Simulation summary

Calculations on N₂H₄ adsorbed on 4H-SiC(0001) with monolayer H termination of the top Si atoms (adsorbed without dissociation, 1.02/nm²) with r2SCAN+rVV10 yield a total Bader charge summed over the adsorbate atoms, net of nuclear charge of -0.01 e and a ΔE_vac on adsorption of 0.17 eV.
With r2SCAN+rVV10, we obtain for Si(nPr)(OMe)3 adsorbed on Si(100)-(2×1), with one OH and one H on each dimer, and every OH on the same side of the row (adsorbed without dissociation, 0.42/nm²) a total Bader charge summed over the adsorbate atoms, net of nuclear charge of 0.04 e and a ΔE_vac on adsorption of -0.21 eV.